First-principles data

The neutral Sn vacancy (VSn) in a sheet of SnTeS4 (supercell of 36 atoms) was studied in rev-vdW-DF2, where its ionization energy equals 6.3 eV.
Within LDA, the neutral Pd vacancy (VPd) (site 5 of 5) in tetragonal MoPd12Au3 (space group P4/mmm, tetragonal) (supercell of 32 atoms) is found to have a density of states within about 0.4 eV of the Fermi level of 1.113 states/eV per atom.
Within LDA, Ca2MgSe3 (space group Immm) is found to have an electron effective mass of 0.19 electron masses.
Within r2SCAN, a (100) film of ZnIn8 (about 10 Å thick ({110} on the underlying cubic axes), with Mg for the outermost In) is found to have a density of states within about 0.2 eV of the Fermi level of 0.349 states/eV per atom.
Within GAM, the (11-20) face of hexagonal KZnP (space group P6_3/mmc, hexagonal) (8.1 Å thin film) is found to have an electron affinity of 2.4 eV.
Within HSEsol, a Pb substitutional on Nb (PbNb) (site 1 of 3) in tetragonal Zr3Nb3C2N4 (space group P4mm, tetragonal) (1/12 substitution) is found to have a density of states within about 0.4 eV of the Fermi level of 0.277 states/eV per atom.
Within r2SCAN, a (110) film of Pd2AgSb (about 9 Å thick (on the ordered crystal's own axes), with Li for the outermost Ag) is found to have a work function of 4.1 eV.
Within HSE06, a Be substitutional on Sn (BeSn) in A15 Nb3Sn (space group Pm-3n, cubic) (1/8 substitution) is found to have a density of states within about 0.4 eV of the Fermi level of 0.880 states/eV per atom.
Within PBEsol, the (110) face of tetragonal Ag4Cu (space group P4/nmm, tetragonal) (8.1 Å thin film) is found to have a work function of 4.4 eV.
A Mg substitutional on Pb (MgPb) in pyrite-type PbO2 (25% Mg-doped) was studied in PBEsol+SOC, where its net spin moment of the cell equals 2 μB, its largest spin moment on one atom equals 0.281 μB and its largest orbital moment on one atom, in size equals 0.002 μB.
Ca substituting for La (19-fold site) in La2Ti2SiO9 (space group C2/m) (1 in 4) was studied in r2SCAN, where its net spin moment of the cell equals 1 μB and its largest spin moment on one atom equals 0.308 μB.
cubic BaSrTaNbO6 (space group F-43m, cubic) was studied in r2SCAN, where its volume equals 13 Å³ per atom.
The (110) face of tetragonal Ta2WMo3N4 (space group P4mm, tetragonal) (4.2 Å thin film) was studied in HSE06, where its calculated band gap equals 0.0 eV.
Within rev-vdW-DF2, monoclinic AlIn2GaSe2S2 (space group Cm, monoclinic) is found to have a volume of 24 Å³ per atom.
A P substitutional on Sb (PSb) (5-fold site) in orthorhombic Sr2Ir4SnSb3 (space group C222, orthorhombic) (1/9 substitution) was studied in r2SCAN+D3(BJ) (remark: doubtful: it includes the strain energy of another functional's geometry), where its substitution energy equals -0.6 eV.
A Mo substitutional on Nb (MoNb) in orthorhombic Ag3NbS2Se2 (space group Cmm2, orthorhombic) (1/4 substitution) was studied in TASK, where its net spin moment of the cell equals 0.999 μB and its largest spin moment on one atom equals 0.927 μB.
Ta5Ni (space group Cmmm) was studied in r2SCAN, where its density equals 15.84 g/cm³, its mean distance to the nearest neighbour equals 2.728 Å, its lattice constant a equals 4.587 Å, its lattice constant b equals 13.29 Å, its lattice constant c equals 3.313 Å and its mean distance from Ta to its 8 nearest neighbours equals 2.804 Å.
Neutral antisite Ir on the Si sublattice (IrSi) (site 2 of 2) in tetragonal SrCaIr2Si2 (space group P4mm, tetragonal) (24-atom simulation cell, with respect to the elemental phases) was studied in r2SCAN-L (remark: doubtful: it includes the strain energy of another functional's geometry), where its formation energy equals 2.1 eV.
triclinic NiTeO2 (space group P1, triclinic) was studied in CAM-B3LYP, where its calculated widest gap near the Fermi level equals 4.135 eV, its calculated gap between filled and empty levels equals 4.135 eV and its largest spin moment on one atom equals 1.586 μB.
trigonal MgAs2O6 (space group P-31m, trigonal) was studied in r2SCAN (remark: doubtful), where its hole mass (harmonic mean over directions) equals 3.055 m_e.
trigonal ScGa2F9 (space group P-3m1, trigonal) was studied in PBEsol, where its static dielectric constant equals 7.
Within HSE06, a Cd substitutional on Mn (CdMn) in cubic CrMn2Si (space group Fm-3m, cubic) (1/16 substitution) is found to have a density of states within about 0.4 eV of the Fermi level of 0.246 states/eV per atom.
Within PET-OMat-S (machine-learned potential), orthorhombic Ta2TiFe3As3 (space group Amm2, orthorhombic) is found to have a volume of 14 Å³ per atom.
The (110) face of tetragonal Sc3Ru2Ir (space group P4/mmm, tetragonal) (6.7 Å thin film) was studied in PBEsol, where its density of states within about 0.2 eV of the Fermi level equals 0.963 states/eV per atom.
Within r2SCAN+D3(BJ), tetragonal V8W (space group I4/mmm, tetragonal) is found to have a density of states within about 0.2 eV of the Fermi level of 1.446 states/eV per atom.
A Nb substitutional on W (NbW) in tetragonal Ta3W2 (space group I4/mmm, tetragonal) (1/10 substitution) was studied in r2SCAN, where its substitution energy equals 0.3 eV.
Rh4CuNi3Al4 (space group Amm2) was studied in SevenNet-l3i5 (machine-learned potential), where its formation energy equals -0.3 eV per atom.
The (100) face of tetragonal VSiSb (space group P4/nmm, tetragonal) (3.5 Å thin film) was studied in LDA (remark: doubtful: the run may have ended in a false, metastable or unconverged electronic or spin state), where its work function equals 4.6 eV.
monoclinic TiSTe (space group P2/m, monoclinic) was studied in HSE06+D3(BJ), where its calculated band gap equals 0.0 eV.
Within PET-OMat-S (machine-learned potential), the (10-10) surface of ZrAu2Al (space group P63/mmc) (3.8 Å film) is found to have a surface energy of 1.5 J/m².
The (11-20) face of rhombohedral LaYPS (space group R3m, rhombohedral) (10.1 Å thin film) was studied in LDA, where its density of states within about 0.2 eV of the Fermi level equals 0.407 states/eV per atom.
Within PBEsol, a Lu substitutional on Zr (LuZr) (site 2 of 2) in trigonal HfZr2SiC4 (space group P3m1, trigonal) (12.5% Lu-doped) is found to have a reflectance at 589 nm of 40.93 %, a refractive index at 589 nm of 3.973, an extinction coefficient at 589 nm of 1.474, a refractive index at 193 nm of 1.885 and an extinction coefficient at 193 nm of 2.244.